Calculated properties

Calculations on [FeBr(H2O)5]⁺ in aqueous solution (octahedrally coordinated, four unpaired electrons, S = 2) with B3LYP-D4/C-PCM with no outer waters yield an interatomic distance between bonded iron and bromine atoms of 2.530 Å, a shortest Fe–O(water) distance of 2.181 Å and a Fe–H2O bond length (max) of 2.222 Å.